Relaxed structures from a DFT study of an adlayer of Al(CH3) on Al/Cu-terminated η2-CuAl(001) (axes b < c < a)

They can include metastable forms and reference structures, such as a clean host or a free molecule. Learned potentials proposed many of the starting structures, and made any amorphous part.

A slab (Al65C5Cu55H15), relaxed in rev-vdW-DF2 with the first 80 atoms held:
140
Lattice="11.861 0 0 -5.7262 10.3872 0 0 0 30" pbc="T T F"
Al 3.222 1.439 6
Cu 5.719 1.651 6.026
Al -0.295 3.516 6
Cu 2.202 3.728 6.026
Al 8.048 5.594 6
Cu -1.315 5.806 6.026
Al 4.531 7.671 6
Cu 7.028 7.883 6.026
Al 1.013 9.749 6
Cu 3.511 9.961 6.026
Al 8.217 1.863 6.053
Al 4.699 3.94 6.053
Al 1.182 6.018 6.053
Al -2.335 8.095 6.053
Al 6.008 10.173 6.053
Cu 1.074 1.818 7.314
Cu 9.417 3.895 7.314
Cu 5.9 5.973 7.314
Cu 2.382 8.05 7.314
Cu -1.135 10.128 7.314
Cu 10.333 1.429 7.399
Cu 6.815 3.507 7.399
Cu 3.298 5.584 7.399
Cu -0.219 7.662 7.399
Cu -3.737 9.739 7.399
Al 5.745 1.694 8.638
Al 2.228 3.772 8.638
Al -1.29 5.849 8.638
Al 7.054 7.926 8.638
Al 3.536 10.004 8.638
Al 2.954 0.985 8.86
Al -0.563 3.063 8.86
Al 7.78 5.14 8.86
Al 4.263 7.217 8.86
Al 0.745 9.295 8.86
Al 0.163 0.276 9.083
Al 8.507 2.353 9.083
Al 4.989 4.431 9.083
Al 1.472 6.508 9.083
Al -2.046 8.586 9.083
Cu 7.436 0.541 10.321
Cu 3.919 2.618 10.321
Cu 0.401 4.696 10.321
Cu -3.116 6.773 10.321
Cu 5.227 8.851 10.321
Cu 4.834 0.152 10.406
Cu 1.317 2.229 10.406
Cu -2.201 4.307 10.406
Cu 6.143 6.384 10.406
Cu 2.625 8.462 10.406
Al 9.552 0.107 11.668
Cu 0.189 0.319 11.694
Al 2.686 0.531 11.72
Al 6.035 2.185 11.668
Cu 8.532 2.397 11.694
Al -0.832 2.608 11.72
Al 2.517 4.262 11.668
Cu 5.015 4.474 11.694
Al 7.512 4.686 11.72
Al -1 6.34 11.668
Cu 1.497 6.551 11.694
Al 3.995 6.763 11.72
Al -4.518 8.417 11.668
Cu -2.02 8.629 11.694
Al 0.477 8.841 11.72
Cu 7.404 0.486 12.982
Cu 3.886 2.564 12.982
Cu 0.369 4.641 12.982
Cu -3.148 6.718 12.982
Cu 5.195 8.796 12.982
Cu 4.802 0.097 13.067
Cu 1.284 2.175 13.067
Cu -2.233 4.252 13.067
Cu 6.111 6.33 13.067
Cu 2.593 8.407 13.067
Al 0.214 0.362 14.305
Al 8.557 2.44 14.305
Al 5.04 4.517 14.305
Al 1.523 6.595 14.305
Al -1.995 8.672 14.305
Al 5.762 1.698 14.548
Al 2.223 3.789 14.548
Al -1.274 5.924 14.534
Al 7.103 8.01 14.515
Al 3.594 10.053 14.534
Al 2.96 0.996 14.748
Al -0.585 3.127 14.756
Al 7.787 5.206 14.757
Al 4.318 7.255 14.757
Al 0.812 9.307 14.756
Cu 7.685 0.924 16.042
Cu 4.137 2.988 15.989
Cu 6.739 3.344 15.964
Cu 0.617 5.099 16.043
Cu 3.193 5.438 15.964
Cu 10.271 1.283 16.065
Cu -0.318 7.537 16.066
Cu -3.826 9.588 16.094
Cu -2.907 7.17 16.207
Cu 5.474 9.226 16.207
Al 0.596 0.989 17.173
Al -1.63 9.31 17.173
Cu 3.062 1.167 17.311
Cu -0.458 3.214 17.298
Cu 7.793 5.157 17.311
Al -1.622 5.391 17.291
Cu 4.272 7.237 17.311
Al 6.732 7.382 17.265
Cu 0.827 9.461 17.298
Al 3.297 9.492 17.293
Al 5.544 1.354 17.424
Al 8.912 2.853 17.447
Al 2.027 3.432 17.424
Al 5.281 4.926 17.38
Al 1.715 7.105 17.447
Al 7.71 0.826 18.933
Al 0.519 5.075 18.932
Al 6.863 3.447 19.035
Al 3.223 5.597 19.035
Al 4.068 2.87 19.064
C 7.791 0.283 20.843
C -0.002 4.881 20.84
C 7.149 3.987 20.926
H -1.073 4.647 20.929
C 3.56 6.102 20.928
H 2.358 9.614 20.935
C 3.756 2.349 20.954
H 2.675 2.265 21.145
H 8.231 4.041 21.123
H 6.713 4.979 21.119
H 4.64 6.156 21.132
H 3.122 7.095 21.116
H 4.217 1.368 21.152
H 6.804 0.411 21.316
H 0.571 4.065 21.308
H 8.518 0.899 21.393
H 0.203 5.808 21.396
H 6.705 3.266 21.629
H 3.106 5.385 21.628
H 4.179 3.083 21.656

A slab (Al65C5Cu55H15), relaxed in rev-vdW-DF2 with the first 80 atoms held:
140
Lattice="11.861 0 0 -5.7262 10.3872 0 0 0 30" pbc="T T F"
Al 3.222 1.439 6
Cu 5.719 1.651 6.026
Al -0.295 3.516 6
Cu 2.202 3.728 6.026
Al 8.048 5.594 6
Cu -1.315 5.806 6.026
Al 4.531 7.671 6
Cu 7.028 7.883 6.026
Al 1.013 9.749 6
Cu 3.511 9.961 6.026
Al 8.217 1.863 6.053
Al 4.699 3.94 6.053
Al 1.182 6.018 6.053
Al -2.335 8.095 6.053
Al 6.008 10.173 6.053
Cu 1.074 1.818 7.314
Cu 9.417 3.895 7.314
Cu 5.9 5.973 7.314
Cu 2.382 8.05 7.314
Cu -1.135 10.128 7.314
Cu 10.333 1.429 7.399
Cu 6.815 3.507 7.399
Cu 3.298 5.584 7.399
Cu -0.219 7.662 7.399
Cu -3.737 9.739 7.399
Al 5.745 1.694 8.638
Al 2.228 3.772 8.638
Al -1.29 5.849 8.638
Al 7.054 7.926 8.638
Al 3.536 10.004 8.638
Al 2.954 0.985 8.86
Al -0.563 3.063 8.86
Al 7.78 5.14 8.86
Al 4.263 7.217 8.86
Al 0.745 9.295 8.86
Al 0.163 0.276 9.083
Al 8.507 2.353 9.083
Al 4.989 4.431 9.083
Al 1.472 6.508 9.083
Al -2.046 8.586 9.083
Cu 7.436 0.541 10.321
Cu 3.919 2.618 10.321
Cu 0.401 4.696 10.321
Cu -3.116 6.773 10.321
Cu 5.227 8.851 10.321
Cu 4.834 0.152 10.406
Cu 1.317 2.229 10.406
Cu -2.201 4.307 10.406
Cu 6.143 6.384 10.406
Cu 2.625 8.462 10.406
Al 9.552 0.107 11.668
Cu 0.189 0.319 11.694
Al 2.686 0.531 11.72
Al 6.035 2.185 11.668
Cu 8.532 2.397 11.694
Al -0.832 2.608 11.72
Al 2.517 4.262 11.668
Cu 5.015 4.474 11.694
Al 7.512 4.686 11.72
Al -1 6.34 11.668
Cu 1.497 6.551 11.694
Al 3.995 6.763 11.72
Al -4.518 8.417 11.668
Cu -2.02 8.629 11.694
Al 0.477 8.841 11.72
Cu 7.404 0.486 12.982
Cu 3.886 2.564 12.982
Cu 0.369 4.641 12.982
Cu -3.148 6.718 12.982
Cu 5.195 8.796 12.982
Cu 4.802 0.097 13.067
Cu 1.284 2.175 13.067
Cu -2.233 4.252 13.067
Cu 6.111 6.33 13.067
Cu 2.593 8.407 13.067
Al 0.214 0.362 14.305
Al 8.557 2.44 14.305
Al 5.04 4.517 14.305
Al 1.523 6.595 14.305
Al -1.995 8.672 14.305
Al 5.803 1.743 14.534
Al 2.245 3.776 14.548
Al -1.295 5.866 14.548
Al 7.07 8.002 14.532
Al 3.586 10.088 14.515
Al -0.557 3.074 14.748
Al 3.021 0.997 14.756
Al 7.758 5.205 14.756
Al 4.27 7.283 14.756
Al 0.8 9.333 14.757
Cu 4.167 3.001 16.041
Cu 0.62 5.066 15.989
Cu 3.221 5.421 15.964
Cu -2.901 7.177 16.045
Cu -0.325 7.516 15.964
Cu 10.244 1.279 16.094
Cu 6.754 3.361 16.065
Cu -3.835 9.614 16.067
Cu 7.683 0.916 16.207
Cu 5.436 9.248 16.206
Al 0.579 1 17.173
Al 8.94 3.067 17.173
Cu 3.037 1.152 17.298
Al 5.507 1.185 17.295
Cu -0.455 3.245 17.312
Cu 7.886 5.291 17.299
Cu 4.275 7.235 17.31
Al 6.719 7.466 17.286
Cu 0.755 9.315 17.311
Al 3.215 9.46 17.265
Al 2.027 3.432 17.424
Al 5.394 4.929 17.447
Al -1.49 5.509 17.425
Al 1.764 7.003 17.379
Al -1.8 9.185 17.445
Al 4.193 2.904 18.935
Al -2.998 7.157 18.928
Al 3.346 5.525 19.035
Al -0.295 7.676 19.035
Al 0.55 4.948 19.064
C 4.274 2.362 20.845
C -3.537 6.972 20.833
H 4.494 1.287 20.935
C 3.637 6.07 20.924
H 7.231 6.88 20.921
C 0.051 8.175 20.927
C 0.234 4.435 20.956
H -0.846 4.31 21.131
H 4.715 6.036 21.145
H 3.283 7.099 21.089
H -0.303 9.205 21.095
H 0.73 3.476 21.173
H 1.126 8.137 21.154
H 3.311 2.562 21.341
H -3.077 6.07 21.267
H 5.056 2.925 21.376
H -3.21 7.843 21.42
H 3.118 5.403 21.629
H -0.478 7.509 21.625
H 0.617 5.193 21.655

A slab (Al67C7Cu55H21), relaxed in rev-vdW-DF2 with the first 80 atoms held:
150
Lattice="11.861 0 0 -5.7262 10.3872 0 0 0 30" pbc="T T F"
Al 3.222 1.439 6
Cu 5.719 1.651 6.026
Al -0.295 3.516 6
Cu 2.202 3.728 6.026
Al 8.048 5.594 6
Cu -1.315 5.806 6.026
Al 4.531 7.671 6
Cu 7.028 7.883 6.026
Al 1.013 9.749 6
Cu 3.511 9.961 6.026
Al 8.217 1.863 6.053
Al 4.699 3.94 6.053
Al 1.182 6.018 6.053
Al -2.335 8.095 6.053
Al 6.008 10.173 6.053
Cu 1.074 1.818 7.314
Cu 9.417 3.895 7.314
Cu 5.9 5.973 7.314
Cu 2.382 8.05 7.314
Cu -1.135 10.128 7.314
Cu 10.333 1.429 7.399
Cu 6.815 3.507 7.399
Cu 3.298 5.584 7.399
Cu -0.219 7.662 7.399
Cu -3.737 9.739 7.399
Al 5.745 1.694 8.638
Al 2.228 3.772 8.638
Al -1.29 5.849 8.638
Al 7.054 7.926 8.638
Al 3.536 10.004 8.638
Al 2.954 0.985 8.86
Al -0.563 3.063 8.86
Al 7.78 5.14 8.86
Al 4.263 7.217 8.86
Al 0.745 9.295 8.86
Al 0.163 0.276 9.083
Al 8.507 2.353 9.083
Al 4.989 4.431 9.083
Al 1.472 6.508 9.083
Al -2.046 8.586 9.083
Cu 7.436 0.541 10.321
Cu 3.919 2.618 10.321
Cu 0.401 4.696 10.321
Cu -3.116 6.773 10.321
Cu 5.227 8.851 10.321
Cu 4.834 0.152 10.406
Cu 1.317 2.229 10.406
Cu -2.201 4.307 10.406
Cu 6.143 6.384 10.406
Cu 2.625 8.462 10.406
Al 9.552 0.107 11.668
Cu 0.189 0.319 11.694
Al 2.686 0.531 11.72
Al 6.035 2.185 11.668
Cu 8.532 2.397 11.694
Al -0.832 2.608 11.72
Al 2.517 4.262 11.668
Cu 5.015 4.474 11.694
Al 7.512 4.686 11.72
Al -1 6.34 11.668
Cu 1.497 6.551 11.694
Al 3.995 6.763 11.72
Al -4.518 8.417 11.668
Cu -2.02 8.629 11.694
Al 0.477 8.841 11.72
Cu 7.404 0.486 12.982
Cu 3.886 2.564 12.982
Cu 0.369 4.641 12.982
Cu -3.148 6.718 12.982
Cu 5.195 8.796 12.982
Cu 4.802 0.097 13.067
Cu 1.284 2.175 13.067
Cu -2.233 4.252 13.067
Cu 6.111 6.33 13.067
Cu 2.593 8.407 13.067
Al 0.214 0.362 14.305
Al 8.557 2.44 14.305
Al 5.04 4.517 14.305
Al 1.523 6.595 14.305
Al -1.995 8.672 14.305
Al 5.758 1.713 14.534
Al 2.237 3.792 14.534
Al 7.106 8.015 14.514
Al -1.302 5.916 14.555
Al 3.601 10.026 14.556
Al 2.97 1.013 14.737
Al -0.569 3.103 14.763
Al 7.782 5.227 14.773
Al 4.338 7.261 14.773
Al 0.784 9.309 14.762
Cu 7.664 0.886 16.009
Cu 4.159 3.026 15.998
Cu 6.739 3.35 15.954
Cu 0.593 5.062 16.009
Cu 3.197 5.442 15.954
Cu 10.26 1.28 16.058
Cu -0.315 7.526 16.058
Cu -3.821 9.596 16.074
Cu -2.89 7.197 16.277
Cu 5.489 9.252 16.276
Al 0.705 1.073 17.048
Al -1.608 9.447 17.044
Cu 3.108 1.248 17.308
Cu 7.785 5.183 17.336
Cu 4.297 7.242 17.336
Al 6.757 7.424 17.346
Al 8.839 2.942 17.404
Cu -0.487 3.209 17.381
Al 5.299 4.956 17.374
Al -1.618 5.423 17.424
Al 1.827 7.085 17.404
Cu 0.837 9.433 17.379
Al 3.322 9.512 17.425
Al 5.614 1.411 17.451
Al 2.042 3.52 17.451
Al 10.348 1.178 18.74
Al -0.45 7.553 18.736
Al 7.661 0.729 19.079
Al 4.071 2.876 19.093
Al 6.825 3.509 19.088
Al 0.456 4.985 19.079
Al 3.295 5.593 19.087
H 0.561 0.803 20.287
H -1.792 9.199 20.26
C 11.329 0.78 20.423
C -1.286 8.232 20.407
H -2.021 7.504 20.782
H 5.316 10.174 20.799
C 7.462 0.303 21.011
C 3.74 2.318 20.972
C 7.183 3.989 20.982
C 0.179 4.613 21.013
C 3.542 6.14 20.981
H 4.185 1.327 21.154
H -0.796 1.534 21.181
H 2.656 2.243 21.157
H 8.27 3.986 21.162
H -0.891 4.417 21.193
H 6.803 5.003 21.185
H 4.612 6.309 21.18
H 3.004 7.084 21.164
H -0.505 8.37 21.172
H 2.069 9.655 21.188
H 6.413 0.39 21.334
H 0.751 3.731 21.338
H 8.073 0.973 21.636
H 0.48 5.469 21.635
H 4.168 3.029 21.694
H 6.71 3.289 21.687
H 3.17 5.383 21.686

A slab (Al67C7Cu55H21), relaxed in rev-vdW-DF2 with the first 80 atoms held:
150
Lattice="11.861 0 0 -5.7262 10.3872 0 0 0 30" pbc="T T F"
Al 3.222 1.439 6
Cu 5.719 1.651 6.026
Al -0.295 3.516 6
Cu 2.202 3.728 6.026
Al 8.048 5.594 6
Cu -1.315 5.806 6.026
Al 4.531 7.671 6
Cu 7.028 7.883 6.026
Al 1.013 9.749 6
Cu 3.511 9.961 6.026
Al 8.217 1.863 6.053
Al 4.699 3.94 6.053
Al 1.182 6.018 6.053
Al -2.335 8.095 6.053
Al 6.008 10.173 6.053
Cu 1.074 1.818 7.314
Cu 9.417 3.895 7.314
Cu 5.9 5.973 7.314
Cu 2.382 8.05 7.314
Cu -1.135 10.128 7.314
Cu 10.333 1.429 7.399
Cu 6.815 3.507 7.399
Cu 3.298 5.584 7.399
Cu -0.219 7.662 7.399
Cu -3.737 9.739 7.399
Al 5.745 1.694 8.638
Al 2.228 3.772 8.638
Al -1.29 5.849 8.638
Al 7.054 7.926 8.638
Al 3.536 10.004 8.638
Al 2.954 0.985 8.86
Al -0.563 3.063 8.86
Al 7.78 5.14 8.86
Al 4.263 7.217 8.86
Al 0.745 9.295 8.86
Al 0.163 0.276 9.083
Al 8.507 2.353 9.083
Al 4.989 4.431 9.083
Al 1.472 6.508 9.083
Al -2.046 8.586 9.083
Cu 7.436 0.541 10.321
Cu 3.919 2.618 10.321
Cu 0.401 4.696 10.321
Cu -3.116 6.773 10.321
Cu 5.227 8.851 10.321
Cu 4.834 0.152 10.406
Cu 1.317 2.229 10.406
Cu -2.201 4.307 10.406
Cu 6.143 6.384 10.406
Cu 2.625 8.462 10.406
Al 9.552 0.107 11.668
Cu 0.189 0.319 11.694
Al 2.686 0.531 11.72
Al 6.035 2.185 11.668
Cu 8.532 2.397 11.694
Al -0.832 2.608 11.72
Al 2.517 4.262 11.668
Cu 5.015 4.474 11.694
Al 7.512 4.686 11.72
Al -1 6.34 11.668
Cu 1.497 6.551 11.694
Al 3.995 6.763 11.72
Al -4.518 8.417 11.668
Cu -2.02 8.629 11.694
Al 0.477 8.841 11.72
Cu 7.404 0.486 12.982
Cu 3.886 2.564 12.982
Cu 0.369 4.641 12.982
Cu -3.148 6.718 12.982
Cu 5.195 8.796 12.982
Cu 4.802 0.097 13.067
Cu 1.284 2.175 13.067
Cu -2.233 4.252 13.067
Cu 6.111 6.33 13.067
Cu 2.593 8.407 13.067
Al 0.214 0.362 14.305
Al 8.557 2.44 14.305
Al 5.04 4.517 14.305
Al 1.523 6.595 14.305
Al -1.995 8.672 14.305
Al 2.23 3.776 14.537
Al 7.092 8.026 14.499
Al 3.605 10.085 14.5
Al 5.777 1.71 14.553
Al -1.291 5.885 14.553
Al 2.979 0.993 14.745
Al -0.568 3.088 14.745
Al 7.766 5.222 14.782
Al 4.292 7.267 14.752
Al 0.824 9.322 14.782
Cu 4.152 2.986 16.002
Cu 6.759 3.359 15.98
Cu 0.611 5.077 16.002
Cu 3.198 5.415 15.952
Cu -0.321 7.54 15.98
Cu 7.672 0.9 16.119
Cu 10.255 1.277 16.09
Cu -2.915 7.153 16.12
Cu -3.832 9.597 16.091
Cu 5.454 9.235 16.193
Al 0.591 1.001 17.184
Al 6.668 7.383 17.199
Al 3.247 9.404 17.2
Cu 3.049 1.165 17.303
Cu -0.452 3.233 17.303
Cu 4.249 7.195 17.327
Al 5.507 1.289 17.436
Al 8.933 2.911 17.43
Al 2.04 3.454 17.408
Al 5.298 4.907 17.406
Cu 7.835 5.194 17.397
Al -1.53 5.445 17.436
Al 1.74 7.009 17.406
Al -1.763 9.229 17.43
Cu 0.767 9.369 17.397
Al 7.749 0.827 18.864
Al -3.017 7.185 18.864
Al 4.068 2.84 19.07
Al 6.882 3.437 19.069
Al 0.523 4.933 19.07
Al 3.279 5.552 19.078
Al -0.312 7.686 19.069
C 8.278 0.296 20.704
H 7.026 7.29 20.716
C -3.739 7.395 20.703
H 2.986 9.673 20.719
C 3.787 2.273 20.954
C 7.119 3.808 21.008
C 0.163 4.412 20.954
C 3.6 6.097 20.963
C -0.101 8.071 21.009
H 9.021 1.005 21.098
H 4.336 1.337 21.143
H 2.716 2.086 21.132
H 0.535 3.391 21.137
H -0.923 4.42 21.137
H 3.156 7.088 21.146
H -3.475 8.388 21.097
H 8.191 3.957 21.215
H 4.683 6.168 21.152
H -0.481 9.085 21.215
H 6.577 4.715 21.314
H 0.954 8.026 21.316
H 7.402 0.304 21.372
H -3.312 6.631 21.371
H 6.764 2.967 21.622
H -0.673 7.359 21.622
H 4.134 3.032 21.671
H 0.644 5.093 21.671
H 3.168 5.383 21.68

A slab (Al67C7Cu55H21), relaxed in rev-vdW-DF2 with the first 80 atoms held:
150
Lattice="11.861 0 0 -5.7262 10.3872 0 0 0 30" pbc="T T F"
Al 3.222 1.439 6
Cu 5.719 1.651 6.026
Al -0.295 3.516 6
Cu 2.202 3.728 6.026
Al 8.048 5.594 6
Cu -1.315 5.806 6.026
Al 4.531 7.671 6
Cu 7.028 7.883 6.026
Al 1.013 9.749 6
Cu 3.511 9.961 6.026
Al 8.217 1.863 6.053
Al 4.699 3.94 6.053
Al 1.182 6.018 6.053
Al -2.335 8.095 6.053
Al 6.008 10.173 6.053
Cu 1.074 1.818 7.314
Cu 9.417 3.895 7.314
Cu 5.9 5.973 7.314
Cu 2.382 8.05 7.314
Cu -1.135 10.128 7.314
Cu 10.333 1.429 7.399
Cu 6.815 3.507 7.399
Cu 3.298 5.584 7.399
Cu -0.219 7.662 7.399
Cu -3.737 9.739 7.399
Al 5.745 1.694 8.638
Al 2.228 3.772 8.638
Al -1.29 5.849 8.638
Al 7.054 7.926 8.638
Al 3.536 10.004 8.638
Al 2.954 0.985 8.86
Al -0.563 3.063 8.86
Al 7.78 5.14 8.86
Al 4.263 7.217 8.86
Al 0.745 9.295 8.86
Al 0.163 0.276 9.083
Al 8.507 2.353 9.083
Al 4.989 4.431 9.083
Al 1.472 6.508 9.083
Al -2.046 8.586 9.083
Cu 7.436 0.541 10.321
Cu 3.919 2.618 10.321
Cu 0.401 4.696 10.321
Cu -3.116 6.773 10.321
Cu 5.227 8.851 10.321
Cu 4.834 0.152 10.406
Cu 1.317 2.229 10.406
Cu -2.201 4.307 10.406
Cu 6.143 6.384 10.406
Cu 2.625 8.462 10.406
Al 9.552 0.107 11.668
Cu 0.189 0.319 11.694
Al 2.686 0.531 11.72
Al 6.035 2.185 11.668
Cu 8.532 2.397 11.694
Al -0.832 2.608 11.72
Al 2.517 4.262 11.668
Cu 5.015 4.474 11.694
Al 7.512 4.686 11.72
Al -1 6.34 11.668
Cu 1.497 6.551 11.694
Al 3.995 6.763 11.72
Al -4.518 8.417 11.668
Cu -2.02 8.629 11.694
Al 0.477 8.841 11.72
Cu 7.404 0.486 12.982
Cu 3.886 2.564 12.982
Cu 0.369 4.641 12.982
Cu -3.148 6.718 12.982
Cu 5.195 8.796 12.982
Cu 4.802 0.097 13.067
Cu 1.284 2.175 13.067
Cu -2.233 4.252 13.067
Cu 6.111 6.33 13.067
Cu 2.593 8.407 13.067
Al 0.214 0.362 14.305
Al 8.557 2.44 14.305
Al 5.04 4.517 14.305
Al 1.523 6.595 14.305
Al -1.995 8.672 14.305
Al 2.273 3.874 14.508
Al -1.238 5.873 14.531
Al 5.732 1.734 14.576
Al 7.055 7.954 14.56
Al 3.546 10.001 14.56
Al 4.29 7.238 14.735
Al 0.738 9.316 14.71
Al 2.949 1.08 14.786
Al -0.515 3.106 14.753
Al 7.809 5.159 14.77
Cu 10.23 1.275 15.95
Cu 7.622 0.899 16.036
Cu 6.717 3.381 16.007
Cu -2.91 7.119 16.006
Cu -0.309 7.501 16.01
Cu 5.466 9.27 16.041
Cu -3.79 9.608 15.983
Cu 4.144 2.997 16.136
Cu 3.249 5.438 16.079
Cu 0.651 5.132 16.273
Al 2.034 7.333 16.986
Al 1.886 3.258 17.22
Al 8.815 2.906 17.323
Cu -0.547 3.095 17.292
Cu 4.42 7.446 17.282
Cu 0.781 9.393 17.269
Al 0.483 0.825 17.395
Cu 3.041 1.067 17.396
Al -1.558 5.335 17.362
Cu 7.818 5.266 17.384
Al 6.878 7.59 17.437
Al -1.684 9.183 17.407
Al 5.309 5.111 17.461
Al 3.254 9.824 17.544
Al 5.64 1.276 17.581
Al -0.197 7.347 18.655
Al 4.099 3.028 18.866
Al 10.233 1.451 19.04
Al 6.794 3.439 19.009
Al -2.884 6.98 19.037
Al 5.339 9.164 19.037
Al -3.741 9.725 19.063
H 1.857 6.486 20.013
C 0.893 6.953 20.271
H 2.25 3.187 20.694
C 3.344 3.308 20.684
H 1.102 7.888 20.815
C 10.497 1.947 20.945
H 0.345 6.268 20.936
C 5.049 8.524 20.898
H -1.343 3.043 21.043
C 7.043 3.493 20.979
H 3.587 4.324 21.032
C -2.972 6.604 20.988
H 3.979 8.312 21.045
C -3.44 10.138 20.983
H 5.613 7.596 21.08
H 1.889 0.749 21.218
H -2.499 5.631 21.195
H -2.359 10.137 21.199
H -0.412 1.548 21.326
H 8.09 3.676 21.252
H 6.737 2.526 21.41
H 3.779 2.586 21.393
H 6.42 4.281 21.43
H 7.851 6.564 21.352
H 9.681 1.556 21.573
H -2.433 7.376 21.556
H 5.361 9.274 21.641
H -3.928 9.402 21.637

A slab (Al70C10Cu55H30), relaxed in rev-vdW-DF2 with the first 80 atoms held:
165
Lattice="11.861 0 0 -5.7262 10.3872 0 0 0 30" pbc="T T F"
Al 3.222 1.439 6
Cu 5.719 1.651 6.026
Al -0.295 3.516 6
Cu 2.202 3.728 6.026
Al 8.048 5.594 6
Cu -1.315 5.806 6.026
Al 4.531 7.671 6
Cu 7.028 7.883 6.026
Al 1.013 9.749 6
Cu 3.511 9.961 6.026
Al 8.217 1.863 6.053
Al 4.699 3.94 6.053
Al 1.182 6.018 6.053
Al -2.335 8.095 6.053
Al 6.008 10.173 6.053
Cu 1.074 1.818 7.314
Cu 9.417 3.895 7.314
Cu 5.9 5.973 7.314
Cu 2.382 8.05 7.314
Cu -1.135 10.128 7.314
Cu 10.333 1.429 7.399
Cu 6.815 3.507 7.399
Cu 3.298 5.584 7.399
Cu -0.219 7.662 7.399
Cu -3.737 9.739 7.399
Al 5.745 1.694 8.638
Al 2.228 3.772 8.638
Al -1.29 5.849 8.638
Al 7.054 7.926 8.638
Al 3.536 10.004 8.638
Al 2.954 0.985 8.86
Al -0.563 3.063 8.86
Al 7.78 5.14 8.86
Al 4.263 7.217 8.86
Al 0.745 9.295 8.86
Al 0.163 0.276 9.083
Al 8.507 2.353 9.083
Al 4.989 4.431 9.083
Al 1.472 6.508 9.083
Al -2.046 8.586 9.083
Cu 7.436 0.541 10.321
Cu 3.919 2.618 10.321
Cu 0.401 4.696 10.321
Cu -3.116 6.773 10.321
Cu 5.227 8.851 10.321
Cu 4.834 0.152 10.406
Cu 1.317 2.229 10.406
Cu -2.201 4.307 10.406
Cu 6.143 6.384 10.406
Cu 2.625 8.462 10.406
Al 9.552 0.107 11.668
Cu 0.189 0.319 11.694
Al 2.686 0.531 11.72
Al 6.035 2.185 11.668
Cu 8.532 2.397 11.694
Al -0.832 2.608 11.72
Al 2.517 4.262 11.668
Cu 5.015 4.474 11.694
Al 7.512 4.686 11.72
Al -1 6.34 11.668
Cu 1.497 6.551 11.694
Al 3.995 6.763 11.72
Al -4.518 8.417 11.668
Cu -2.02 8.629 11.694
Al 0.477 8.841 11.72
Cu 7.404 0.486 12.982
Cu 3.886 2.564 12.982
Cu 0.369 4.641 12.982
Cu -3.148 6.718 12.982
Cu 5.195 8.796 12.982
Cu 4.802 0.097 13.067
Cu 1.284 2.175 13.067
Cu -2.233 4.252 13.067
Cu 6.111 6.33 13.067
Cu 2.593 8.407 13.067
Al 0.214 0.362 14.305
Al 8.557 2.44 14.305
Al 5.04 4.517 14.305
Al 1.523 6.595 14.305
Al -1.995 8.672 14.305
Al 5.772 1.741 14.519
Al 2.255 3.818 14.52
Al -1.263 5.896 14.52
Al 7.081 7.973 14.52
Al 3.564 10.05 14.52
Al 2.975 1.021 14.761
Al -0.542 3.099 14.761
Al 7.801 5.176 14.761
Al 4.284 7.253 14.761
Al 0.766 9.331 14.761
Cu 10.249 1.288 15.99
Cu 6.732 3.366 15.99
Cu 3.214 5.443 15.99
Cu -0.303 7.521 15.99
Cu -3.821 9.598 15.99
Cu 7.644 0.893 16.052
Cu 4.126 2.971 16.052
Cu 0.609 5.049 16.052
Cu -2.908 7.126 16.052
Cu 5.435 9.203 16.052
Al 0.493 0.837 17.391
Cu 3.008 1.077 17.402
Al 5.511 1.3 17.401
Al 8.837 2.914 17.391
Cu -0.51 3.155 17.403
Al 1.994 3.377 17.401
Al 5.319 4.991 17.391
Cu 7.834 5.232 17.403
Al -1.524 5.455 17.401
Al 1.802 7.069 17.392
Cu 4.316 7.31 17.402
Al 6.82 7.532 17.401
Al -1.715 9.146 17.392
Cu 0.799 9.387 17.402
Al 3.302 9.61 17.401
Al 7.575 0.777 19.046
Al 4.058 2.855 19.046
Al 0.54 4.932 19.046
Al -2.978 7.01 19.046
Al 5.366 9.087 19.046
Al 10.33 1.427 19.073
Al 6.813 3.504 19.073
Al 3.296 5.582 19.073
Al -0.222 7.659 19.073
Al -3.739 9.736 19.073
C 7.374 0.44 20.992
C 10.503 1.724 21.029
C 3.858 2.517 20.992
C 6.987 3.802 21.029
C 0.34 4.594 20.992
C 3.47 5.879 21.028
C -3.179 6.673 20.992
C -0.048 7.957 21.028
C 5.165 8.75 20.992
C -3.567 10.035 21.028
H 6.31 0.39 21.263
H 1.684 0.597 21.313
H 4.329 1.563 21.265
H -0.298 1.769 21.317
H 2.794 2.467 21.264
H 10.028 2.674 21.314
H 0.811 3.639 21.264
H 8.047 3.846 21.316
H -0.724 4.544 21.264
H 6.512 4.751 21.315
H -2.708 5.718 21.265
H 4.53 5.923 21.315
H 7.618 6.622 21.262
H 2.995 6.828 21.315
H 5.636 7.796 21.266
H 1.011 8.002 21.316
H 4.101 8.7 21.263
H -0.524 8.906 21.314
H 2.119 9.873 21.265
H -2.507 10.08 21.317
H 10.026 0.916 21.594
H 7.844 1.238 21.578
H 6.51 2.993 21.594
H 4.328 3.316 21.578
H 2.993 5.07 21.594
H 0.81 5.392 21.578
H -0.526 7.148 21.594
H -2.71 7.471 21.578
H -4.044 9.227 21.594
H 5.634 9.549 21.578
